[TPSS] ScAgS2 in P3m1: mean atomic volume = 21 Å3/atom